First-principles data

We ran PBEsol on Ba2CaB2O6 [R-3m] (remark: doubtful: the cell is unstable against strain in DFT) and found that its isotropic shear modulus μ (Hill approximation) is 23.99 GPa, its Hill-averaged Young's modulus is 65.98 GPa, its stiffness matrix element C11 is 180.6 GPa, its stiffness matrix element C12 is 109.7 GPa, its stiffness matrix element C13 is 56.78 GPa and its stiffness matrix element C33 is 83.96 GPa.
We ran PET-OMat-S (machine-learned potential) on Cu2Ge3O8 [C2/m] (remark: not the ground state) and found that its isotropic shear modulus μ (Hill approximation) is 63.50 GPa, its Hill-averaged Young's modulus is 164.2 GPa, its highest Γ-point phonon frequency of the simulation cell is 673.0 cm^-1, its Hill-averaged Poisson ratio is 0.293, its longitudinal sound speed in the polycrystalline material is 6.216 km/s and its speed of sound (shear waves, polycrystal) is 3.366 km/s.
We ran r2SCAN on BaRaTe6 [P-4] and found that its isotropic shear modulus μ (Hill approximation) is 16.70 GPa, its Hill-averaged Young's modulus is 41.12 GPa, its highest Γ-point phonon frequency of the simulation cell is 168.6 cm^-1, its energy relative to the composition-weighted average of RaTe3 and BaTe3 in their P-421m forms is 0.342 meV/atom, its Hill-averaged Poisson ratio is 0.231 and its longitudinal sound speed in the polycrystalline material is 2.751 km/s.
When Pt3Ru5 [P-6m2] is calculated with PET-OMAD-S (machine-learned potential), the isotropic shear modulus μ (Hill approximation) is 93.70 GPa, the Hill-averaged Young's modulus is 254.4 GPa, the stiffness matrix element C11 is 509.6 GPa, the stiffness matrix element C12 is 205.2 GPa, the stiffness matrix element C13 is 192.6 GPa and the stiffness matrix element C33 is 482.1 GPa.
When Sn2GeSi7 [R3m] is calculated with PBEsol, the isotropic shear modulus μ (Hill approximation) is 44.52 GPa, the Hill-averaged Young's modulus is 111.3 GPa, the stiffness matrix element C11 is 134.7 GPa, the stiffness matrix element C12 is 47.60 GPa, the stiffness matrix element C13 is 36.44 GPa and the stiffness matrix element C33 is 158.4 GPa.
We ran r2SCAN on AlFeO4 [P21/c] (remark: not the ground state) and found that its isotropic shear modulus μ (Hill approximation) is 129.7 GPa, its Hill-averaged Young's modulus is 327.3 GPa, its maximum atom-resolved spin moment is 2.220 μB, its Hill-averaged Poisson ratio is 0.262, its longitudinal sound speed in the polycrystalline material is 9.398 km/s and its speed of sound (shear waves, polycrystal) is 5.335 km/s.
When MgCa2NSb [P4/mmm] is calculated with PBEsol, the isotropic shear modulus μ (Hill approximation) is 55.85 GPa, the Hill-averaged Young's modulus is 131.4 GPa, the stiffness matrix element C11 is 140.6 GPa, the stiffness matrix element C12 is 17.09 GPa, the stiffness matrix element C13 is 39.43 GPa and the stiffness matrix element C33 is 136.5 GPa.
When Hg4CdSe4Te [Imm2] is calculated with PBEsol, the isotropic shear modulus μ (Hill approximation) is 14.11 GPa, the Hill-averaged Young's modulus is 38.64 GPa, the Hill-averaged Poisson ratio is 0.369, the longitudinal sound speed in the polycrystalline material is 2.999 km/s, the speed of sound (shear waves, polycrystal) is 1.366 km/s and the Debye temperature from elastic constants is 147.8 K.